Simulation summary

- tetragonal F₆H₈N₂Si in I4/m, tetragonal, element: N: the Bethe-Salpeter equation for an X-ray absorption spectrum (on r2SCAN's bands) σ_abs at the first N K-edge XAS peak (BSE) 12.34 Mb
- triclinic NF₃·3HF in P1, triclinic: the Bethe-Salpeter equation for an X-ray absorption spectrum (on r2SCAN's bands) σ_abs at the first N K-edge XAS peak (BSE) 25.15 Mb
- triclinic Al₁₄H₆MgN₂O₃₀ in P-1, triclinic, element: N: the Bethe-Salpeter equation for an X-ray absorption spectrum (on r2SCAN's bands) σ_abs at the first N K-edge XAS peak (BSE) 7.27 Mb
- rhombohedral F₃NO in R3m, rhombohedral, element: N: the Bethe-Salpeter equation for an X-ray absorption spectrum (on r2SCAN's bands) σ_abs at the first N K-edge XAS peak (BSE) 17.81 Mb
- triclinic CF₅NO in P1, triclinic: the Bethe-Salpeter equation for an X-ray absorption spectrum (on r2SCAN's bands) σ_abs at the first N K-edge XAS peak (BSE) 8.16 Mb
- monoclinic BCF₄NO₃ in Cm, monoclinic: the Bethe-Salpeter equation for an X-ray absorption spectrum (on r2SCAN's bands) σ_abs at the first N K-edge XAS peak (BSE) 17.14 Mb
- hexagonal CLaNO₆ in P-6m2, hexagonal: the Bethe-Salpeter equation for an X-ray absorption spectrum (on r2SCAN's bands) σ_abs at the first N K-edge XAS peak (BSE) 6.98 Mb
- triclinic F₇MoNO in P1, triclinic: the Bethe-Salpeter equation for an X-ray absorption spectrum (on r2SCAN's bands) σ_abs at the first N K-edge XAS peak (BSE) 12.25 Mb
- monoclinic AlF₆NOZn in C2/m, monoclinic: the Bethe-Salpeter equation for an X-ray absorption spectrum (on r2SCAN's bands) σ_abs at the first N K-edge XAS peak (BSE) 10.76 Mb
- triclinic F₆NOP in P1, triclinic: the Bethe-Salpeter equation for an X-ray absorption spectrum (on r2SCAN's bands) σ_abs at the first N K-edge XAS peak (BSE) 16.46 Mb
- monoclinic Al₁₀MgN₂O₁₉ in C2/m, monoclinic, element: N: the Bethe-Salpeter equation for an X-ray absorption spectrum (on r2SCAN's bands) σ_abs at the first N K-edge XAS peak (BSE) 7.77 Mb
- monoclinic (NF₃)₂·HF in C2, monoclinic: the Bethe-Salpeter equation for an X-ray absorption spectrum (on r2SCAN's bands) σ_abs at the first N K-edge XAS peak (BSE) 19.52 Mb
- hexagonal F₃N in P6₃mc, hexagonal: the Bethe-Salpeter equation for an X-ray absorption spectrum (on r2SCAN's bands) σ_abs at the first N K-edge XAS peak (BSE) 25.54 Mb